compound, case, method, Hirshfeld charge on the Fe atom [e], Hirshfeld charge on the O atom [e], Hirshfeld charge on each Br atom [e], Hirshfeld spin population on the Fe atom, Hirshfeld spin population on the O atom, Hirshfeld spin population on each Br atom
gaseous FeOBr2⁻, "sextet, anion of: dibromooxoiron", ωB97X-D3(BJ), 0.32, -0.49, -0.42, 3.92, 0.80, 0.14